First-principles data

| formula | system | method | remark | log10 of the equilibrium fractional coverage of the molecular (non-dissociated) precursor state at 250 °C, ignoring its reactions |
|---|---|---|---|---|
| amorphous SiO2 with 4.1 OH/nm² | bis(ethylcyclopentadienyl)ruthenium adsorbed on a full inhibitor layer of butyl(dimethylamino)dimethylsilane (bound by SiMe2(nBu)(NMe2) + H* → SiC6H15* + C2H7N; 2.1 per nm²), 1.45 nm² slab cell, gas phase at 10 Pa | transition-state theory on r2SCAN+rVV10 | not checked against measurements; one patch of a glass that a learned potential made; the slab has a lower form; with estimated vibrations | -8.2 |
| bare W(110) | Mo(CO)6 adsorbed on a full inhibitor layer of acetic acid (bound by AcOH → C2H3O2* + ½ H2; 7.4 per nm²), 1.48 nm² cell, gas at 10 Pa | transition-state theory on rev-vdW-DF2//r2SCAN+rVV10 | not checked against measurements; with estimated vibrations | -10.4 |